Simulation summary

TiZnSb₂O₆ (space group P1) by r²SCAN => formation energy per atom -1.96 eV/atom